Si3N4 on the polar faces of Al0.25Ga0.75N, N atom (bonded to 3 Si at 1.74 to 1.79 Å; 3.6 Å from the defect's centre; 3.6 Å into the amorphous Si3N4 from the interface at the metal face (0001) of Al0.25Ga0.75N) at an N vacancy (charge +1; 5.3 Å into the amorphous Si3N4 from the interface at the N face (000-1) of Al0.25Ga0.75N) in a stack | r2SCAN ΔSCF on HSE06 geometries (remark: atoms' shifts narrowly missed their lab check; one small model of the interface; includes a wider rearrangement of the stack; includes this model's interface dipole) | N 1s core-level shift (CLS) from the mean binding energy inside the Al0.25Ga0.75N in the absence of the defect: 0.05 eV